First-principles data

GGA-PBEsol predicts that B diffusion along the Σ5 (001) twist grain boundary in bcc W (remark: the same calculation in r2SCAN missed its lab check) has a substitutional boron energy relative to the most stable boron state there of 1.83 eV and an energy of B in the interstitial position above its ground-state configuration there of 0.00 eV. RPBE predicts that B diffusion along the coincidence interface of Rh(111) with N-terminated wurtzite AlN(000-1) (4:3 coincidence cell, rotation angle 30°, AlN strained by -0.1% and -0.1%) (remark: the same calculation in r2SCAN missed its lab check; an idealized interface) has a substitutional boron energy relative to the most stable boron state there of 0.30 eV and an energy of B in the interstitial position above its ground-state configuration there of 0.00 eV. GGA-PBEsol predicts that interphase-boundary diffusion of B along coincidence-matched Cu(111)/β-Si3N4(0001) (9:1 coincidence cell, rotation angle 0°, Si3N4 strained by -0.3% and -0.3%) (remark: the same calculation in r2SCAN missed its lab check; an idealized interface) has a substitutional boron energy relative to the most stable boron state there of 0.00 eV and an energy of B in the interstitial position above its ground-state configuration there of 0.05 eV. RPBE predicts that B diffusion along the coincidence interface of Cu(111) with N-terminated TiN(111) (matched at 4:3 surface cells, rotated by 30°, TiN strained by -2.4% and -2.4%) (remark: the same calculation in r2SCAN missed its lab check; an idealized interface) has a substitutional boron energy relative to the most stable boron state there of 0.55 eV and an energy of B in the interstitial position above its ground-state configuration there of 0.00 eV.